First-principles data

orthorhombic RhRu2LaB2 in Cmmm was studied in PET-OMat-S (machine-learned potential), where its lowest zone-center optical phonon frequency (negative if imaginary) equals 90.12 1/cm.
Within HSE06, tetragonal Al5CoLa in P4/mmm is found to have a calculated electronic band gap of 0.00 eV.
Within r2SCAN, tetragonal CuAuAl4 in I422 (on the lattice of Mg4AuCu) is found to have an avg. NN distance r_NN of 2.759 Å and an average distance from the Al site to its 15 nearest neighbors of 3.184 Å.
CaPd2Ga3 in P6/mmm was studied in optB88-vdW, where its D(E) averaged from about 0.2 eV below to about 0.2 eV above E_F equals 0.484 states/eV per atom.